Si (Fd-3m), In on Si's site at the Lomer edge dislocation, Burgers vector 1/2⟨110⟩, line along ⟨110⟩, glide plane (001), core structure: 5/7 ring, one defect per 15.4 Å of line / dielectric-dependent r2SCAN hybrid on r2SCAN geometries (remark: the same calculation in r2SCAN missed its lab check; the crystal between the cell's cores is strongly sheared) / binding energy to the dislocation in charge state -1 (positive = attractive): 1.53 eV